Calculated properties

PdSe2 (Pbca) by TPSS (remark: doubtful: it includes the strain energy of another functional's geometry) => energy relative to the pyrite structure -0.120 meV/atom